First-principles data

With r²SCAN, we obtain for the N–N complex (Nᵢ–Nᵢ) in 4H-CSi (4H phase, q = 0, C lattice site with 4 C–Si distances of 1.89 Å) (remark: such values missed their lab check; the frozen core may make Si's shifts 10 to 20% too large) an initial-state Si 2p binding-energy shift from the perfect crystal (one atom 1.3 Å from the defect's centre) of -0.43 eV, an initial-state Si 2p binding-energy shift from the perfect crystal (one atom 2.3 Å from the defect's centre) of -0.36 eV, an initial-state Si 2p binding-energy shift from the perfect crystal (one atom 2.6 Å from the defect's centre) of -0.34 eV, an initial-state Si 2p binding-energy shift from the perfect crystal (one atom 2.7 Å from the defect's centre) of -0.25 eV, an initial-state Si 2p binding-energy shift from the perfect crystal (one atom 2.8 Å from the defect's centre) of 0.23 eV and an initial-state Si 2p binding-energy shift from the perfect crystal (one atom 3.1 Å from the defect's centre) of -0.19 eV. With r²SCAN, we obtain for Sb on Hf's site in HfSiO4 [I41/amd] (charge +1) (remark: such values missed their lab check; the frozen core may make Si's shifts 10 to 20% too large) an initial-state Si 2p binding-energy shift from the perfect crystal (mean over 2 atoms 3.0 Å from the defect's centre) of 0.48 eV and an initial-state Si 2p binding-energy shift from the perfect crystal (mean over 4 atoms 3.6 Å from the defect's centre) of 0.52 eV. With r²SCAN, we obtain for a Sb-for-N substitution (SbN) in beta-N₄Si₃ [P6₃/m, #176] (defect charge -2, N site with CN = 3, host d(N–Si) = 1.73–1.74 Å) (remark: such values missed their lab check; the frozen core may make Si's shifts 10 to 20% too large) an initial-state Si 2p binding-energy shift from the perfect crystal (one atom 1.8 Å from the defect's centre) of -2.56 eV, an initial-state Si 2p binding-energy shift from the perfect crystal (one atom 1.9 Å from the defect's centre) of -1.53 eV, an initial-state Si 2p binding-energy shift from the perfect crystal (one atom 2.0 Å from the defect's centre) of -1.52 eV, an initial-state Si 2p binding-energy shift from the perfect crystal (one atom 3.0 Å from the defect's centre) of -0.72 eV, an initial-state Si 2p binding-energy shift from the perfect crystal (one atom 3.2 Å from the defect's centre) of -1.52 eV and an initial-state Si 2p binding-energy shift from the perfect crystal (one atom 3.6 Å from the defect's centre) of -1.48 eV. Calculations on the Au–Sn complex (AuSi–SnSi) in diamond cubic Si (defect charge of -1) with r²SCAN (remark: such values missed their lab check; one k-point can split like atoms by about 0.3 eV; the frozen core may make Si's shifts 10 to 20% too large) yield an initial-state Si 2p binding-energy shift from the perfect crystal (mean over 2 atoms 2.8 Å from the defect's centre) of -0.68 eV, an initial-state Si 2p binding-energy shift from the perfect crystal (one atom 2.9 Å from the defect's centre) of -0.88 eV, an initial-state Si 2p binding-energy shift from the perfect crystal (mean over 2 atoms 3.2 Å from the defect's centre) of -0.21 eV, an initial-state Si 2p binding-energy shift from the perfect crystal (one atom 3.3 Å from the defect's centre) of -0.30 eV, an initial-state Si 2p binding-energy shift from the perfect crystal (mean over 3 atoms 4.0 Å from the defect's centre) of -0.43 eV and an initial-state Si 2p binding-energy shift from the perfect crystal (mean over 2 atoms 4.1 Å from the defect's centre, the lower in value of 2 sorts there) of -0.42 eV.